DFT results

When a pair of substitutional rhodium (replacing copper) and interstitial oxygen atoms in Cu [No. 225] (108-site supercell, 3.06 Å apart, sharing 3 host neighbours, O beside 6 Cu) is calculated with RPBE on rescaled r2SCAN geometries (remark: not checked against measurements), the binding energy of the complex (positive if association is favoured) is -0.065 eV.